First-principles data

Compound  Space group  Case  Method  Remark  Calculated bandgap [eV]  lab value
Hf2IrAgSn2  R3m, rhombohedral  under uniaxial strain of +0.8% in the [1-100] direction  SCAN  -  0.91  -
ZrGeSi4N8  Pm, monoclinic  -3.6% (001) biaxial strain  GFN1-xTB (tight binding)  -  1.79  -
Hf3Sn3N8  R-3m  -  DFT (PBE)  doubtful: the gap is so narrow that the bands may be crossed or inverted  0.11  -
Al4P2AsSb  Cm, monoclinic  -  DFT (PBEsol)  -  0.66  -
GaAl4Sb5  Imm2, orthorhombic  under uniaxial strain of +2% in the [010] direction  DFT (PBEsol)  -  0.87  Al0.8Ga0.2Sb (alloy, F-43m): band gap 1.49 eV (300 K, cast ingot, p-type 8.6e17 to 2.8e18 cm-3, optical)
AuBiSSe  R3m, rhombohedral  -  optB88-vdW  -  0.00  -
MgCd2PAs  P3m1, trigonal  -  SCAN  -  0.53  -
BaMg2Bi2  P-3m1, trigonal  -  GW (G0W0 from PBE)  -  1.19  -
Si3C5  P-43m, cubic  -  B3PW91  -  2.83  -
GeSiO4  Cmmm, orthorhombic  +1.5% axial strain along [100] at fixed cross-section  hybrid DFT (HSE06)  -  4.22  -
RuCo3NiSi10  Imm2  +2% biaxial strain in the (001) plane  DFT (PBEsol)  -  0.00  -
GaAl2P3  P3m1  -  PBE0@PBE  -  2.93  -